First-principles data

compound & symmetry & case & functional & result \\
\hline
Cu$_5$O$_8$ & F-43m, cubic & - & DFT-PBEsol & bulk modulus K 125 GPa \\
Al$_6$CoGe$_2$(10-10) surface & P-62m, hexagonal & 5.7 Å film & DFT-PBEsol & surface energy σ 0.93 J m⁻² \\
La8PtGe5 & I-4 & neutral La vacancy (9-fold site), 28-atom cell & DFT-HSE06 & calculated ε(lowest unoccupied) − ε(highest occupied) 0.000 eV \\
SnSr$_2$I$_6$ & C2/m, monoclinic & nanosheet, 1 layer & DFT (LDA) & direction-averaged hole mass m$_h$ (harmonic mean) 1.284 m_e \\